Simulation summary

| Compound | Case | Method | Remark | Result |
|---|---|---|---|---|
| Ir(111)-(2×2) with 0.25 ML of O in fcc sites | reacted AlMeCl2 (split into AlCl2 (on Ir and O) and CH3 (on O)), coverage 0.98 per nm² | r2SCAN on r2SCAN+rVV10 geometries | other products may be lower | post-adsorption work function φ 5.72 eV |
| thermal (plasma-free) ALD of Mo on Mo(110), Mo(CH₂CHCHCH₂)₃ + O₂ chemistry | doses: 10 Pa for 2 s then 100 Pa for 10 s, with 5 s purges | a mean-field microkinetic model on r2SCAN+rVV10//rev-vdW-DF2 (worse than guessing on published processes) | this model missed its lab check; depends on steps whose barriers are unknown; the precursor already loosens a ligand as it lands; the model has no sink for the precursor's carbon, so any that stays limits growth; saturation is unsure, as dense layers rebuild the surface; no growth of Mo, with solid MoO2 favoured; that may be false, as this functional puts deposition too far uphill | net Mo deposition per ALD cycle at 100 °C 0.00 atoms/nm²; net Mo deposition per ALD cycle at 200 °C 0.00 atoms/nm²; net Mo deposition per ALD cycle at 300 °C 0.00 atoms/nm²; net Mo deposition per ALD cycle at 400 °C 0.00 atoms/nm² |